gas-phase electron-impact dissociative ionization TaCl2(OH) + e⁻ → OH⁺ + TaCl2 + 2e⁻; PBE0-D3(BJ)//ωB97X-D3(BJ) (remark: not checked against measurements; a ground state's spin is unsure); 0 K thermochemical threshold energy 18.20 eV
rearranged form of amorphous SiO2 with F, one impact of a neutral 25 eV Ar atom, incident at 90° to the surface plane, undeflected path 0.56 Å from F and 0.92 Å from Si, respectively 1.4 and 2.3 Å beneath the highest host atom, depth positive below that atom, target temperature 0 K; r2SCAN molecular dynamics (remark: one trajectory, not a mean; a learned potential made the glass); projectile dNN (t = 1.2 fs) 3.25 Å; projectile dNN (t = 7.1 fs) 2.61 Å; projectile dNN (t = 13.1 fs) 2.00 Å; projectile dNN (t = 19.8 fs) 1.61 Å; projectile dNN (t = 30.8 fs) 1.93 Å; projectile dNN (t = 48 fs) 2.14 Å
gas-phase DEA channel YCl3(CO) + e⁻ → YCl3⁻ + CO; r2SCAN-D4//ωB97X-D3(BJ) (remark: not checked against measurements); 0 K thermochemical threshold energy -0.95 eV
the aqueous conversion of [Cu(NH3)(H2O)2]⁺ (distorted T-shaped, singlet) to [Cu(NH3)(H2O)]⁺ (linear, singlet), balanced by liquid water; r2SCAN-D4/SMD//B3LYP-D4 with no outer waters (remark: not checked against measurements); standard Gibbs energy change (ΔG°, 25 °C) 0.9 kJ mol⁻¹
platinum (111) surface, bare before adsorption, with 30.0 × 10¹⁴ O atoms/cm² adsorbed, reaction H2O(g) → O(surface) + H2(g), A = 0.80 nm² per surface cell; rev-vdW-DF2//r2SCAN+rVV10 (remark: r2SCAN+rVV10 missed its lab check; a rebuilt layer, which a real surface needn't reach; r2SCAN+rVV10's magnetism here may be an artefact); mean reaction energy between zero coverage and this coverage 1.57 eV
the reaction AlI* → Al* + I* on Al-terminated Al3Ta(110); harmonic transition-state theory on rev-vdW-DF2 (remark: this method missed its lab check on barriers; the saddle has no imaginary mode on a rigid slab); lg(k_rev/s⁻¹) at 300 °C, site-normalised, unit coverages 8.5; log10 of the reaction probability per incident gas molecule at 300 °C 0.0
3C-CSi in F-43m, No. 216, B substituting for Si, 3C polytype, charge 0, spin 1/2, about C3v symmetry, nucleus: C with 3 Si at 1.86 Å, with the most spin; r2SCAN on HSE06 geometries (remark: in a test radical the isotropic part was over 25% off the all-electron value); ¹³C isotropic hyperfine parameter a_iso 123 MHz; dipolar ¹³C hyperfine coupling constant T (A∥ = a_iso + 2T) 52.6 MHz
reactant complex of the gas-phase ligand exchange Pt(MeCp)(CH3)3 + AlCl3 → Pt(CH3)3Cl + Al(MeCp)Cl2, singlet state; ωB97M-V//ωB97X-D3(BJ) (remark: not checked against measurements); H − H(separated reactants) at 298 K -72.4 kJ mol⁻¹
Cl_O in low-density a-InGaZnO4 (5.24 g/cm³), averaged over sites, EF = CBM, ½Cl2 and ½O2 references; HISS (remark: a learned potential made the glass; not checked against measurements; some of its traps are shallow in r2SCAN, and may ionise in a larger cell); ΔEf (charge -1) 2.49 eV
near-interface Si dangling bond backed by three Si, HfO2 on Si(001), 0.6 Å into the Si from interface 1, the upper (001) face of Si against HfO2, total charge +1, reaction: among the atoms of Si-H + H on an anion, a step that breaks Si-H and O-H and forms Si-H and O-H; HISS + transition-state theory with a kT/h prefactor (remark: one path at one site in one model; a more direct path may be much lower; the reactants have a lower arrangement; the same calculation in HSE06 missed its lab check); common logarithm of the forward rate coefficient in s⁻¹, with zero-point correction, at 125 °C -4.7; common logarithm of the forward rate coefficient in s⁻¹, with zero-point correction, at 400 °C 2.8
a shorted capacitor of tetragonal (P4mm) KNbO3 (001) between IrO2-ended SrIrO3(001) electrodes, 17 cation planes thick, ending in KO, cubic perovskite SrIrO3 strained to fit the film, abrupt single-domain model; r2SCAN+rVV10 (remark: not checked against measurements; sensitive to spin); D at the film center 19.6 μC cm⁻²
gas-phase dissociation SeH(OMe)⁺ → Se(OMe) + H⁺; ωB97M-V//ωB97X-D3(BJ) (remark: not checked against measurements); energy change on dissociation at 0 K 7.69 eV
hydroxylated (0001) surface of α-Al2O3, carrying 15.3 bridging OH per nm², with 1.5 HCl per nm² adsorbed, A = 1.37 nm² per surface cell; r2SCAN+rVV10; mean Bader charge of added H bonded to 1 O 0.59 e; average H–O bond length of added H bonded to 1 O 1.087 Å
indium zinc oxide (amorphous, 5 In per 1 Zn), In atom (bonded to 5 O; 3.22 Å from the defect) at interstitial H (charge +1; as a hydroxyl; nearest metals Zn at 2.6 Å, In at 2.7 Å, Zn at 2.8 Å, In at 2.9 Å and In at 3.2 Å); HSE06 on r2SCAN geometries (remark: such values missed their lab check, which had only other elements; a learned potential made the glass); ¹¹⁵In quadrupolar coupling constant C_Q 376 MHz
an extra Na atom in amorphous InGaZnO4, charge +1, mean over cells; HSE06 on r2SCAN geometries (remark: not checked against measurements; a learned potential made the glass); migration barrier over 10 Å from the lowest-energy site 2.08 eV
the gas-phase reaction SH2 → SH + H; ωB97M(2)//PBE0-D3(BJ) (remark: not checked against measurements); bond dissociation enthalpy (BDE) at 298 K 380.5 kJ mol⁻¹
ZrO2 (polar orthorhombic, Pca2_1) with Al on 6.25% of cation sites and O-site vacancies of which 1.56% of O sites are compensating and 3.12% uncompensated, zero external stress, single Zr30Al2O61 SQS cell, concerted ferroelectric switching via tetragonal geometry; HSE06 on r2SCAN+rVV10 geometries; theoretical band gap Eg (at the transition state) 1.51 eV
the reaction NH3* → NH2* + H* on Ru(10-15) precovered with 8.9 O per nm², 1.35 nm² cell; optB88-vdW//rev-vdW-DF2 (remark: the same calculation in rev-vdW-DF2 missed its lab check on clean surfaces' barriers; the barrier may be too high, as the path starts above the reactants' lowest state; the layer rearranges into a higher form than its reference, and a lower one may exist; the search may have missed a lower arrangement of the layer; any barrier to entering the layer is left out); TS energy vs. gas-phase reactant 0.07 eV
an adatom of Ge on free-standing monolayer GeS (puckered); r2SCAN+rVV10; lowest-energy charge state for a mid-gap Fermi level 0.00 e
•Si≡N3 defect near the interface of Si3N4 on polar-face GaN, a-Si3N4/GaN(000-1) N-face, interface 2, 1.0 Å into the a-Si3N4; DFT-HSE06 (remark: one site in one model; this method missed its lab check); effective correlation energy U (negative for negative-U behavior), charge state 0 0.17 eV
beta-N4Si3, O-vacancy pair (O_i–V_Si), charge +3, C1 symmetry, local vibrational mode: the only one, mostly of atoms other than the defect's O; DFT-r2SCAN; wave number within the harmonic approximation 1196 cm-1; harmonic vibrational frequency with one ¹⁴N atom 1.39 Å from the defect's O replaced by ¹⁵N 1174 cm-1
hexagonal La2O3, H-N pair (H_i–N_O), q = 0, O site (6 × La, 2.73 Å); DFT-r2SCAN; mean Bader charge on 3 La atoms at 2.6 Å from the defect centre 2.06 e; mean Bader charge on 3 O atoms at 2.8 Å from the defect centre -1.37 e; mean Bader charge on 3 La atoms at 3.0 Å from the defect centre 2.08 e; mean Bader charge on 3 O atoms at 3.5 Å from the defect centre -1.36 e; mean Bader charge on 2 O atoms at 4.2 Å from the defect centre -1.37 e; mean Bader charge on 3 O atoms at 4.9 Å from the defect centre -1.36 e
dication [Y(H2PO4)(H2O)7]²⁺ in water, square antiprismatic, singlet, ligand bound by 1 phosphoryl O, protonated at phosphoryl O ×2; ligand, in any protonation state: phosphate; B3LYP-D4/C-PCM with no outer waters; bond length from Y to the ligand's phosphoryl O 2.289 Å; minimum Y–O(H2O) bond distance 2.404 Å; longest Y–OH2 bond length 2.441 Å
the midpoint of the slip by 1/6[11-2] on (111) in a random fcc Au0.75Pd0.25 alloy, without segregation; PBEsol on r2SCAN geometries (remark: not checked against measurements); γ-surface energy 150 mJ/m²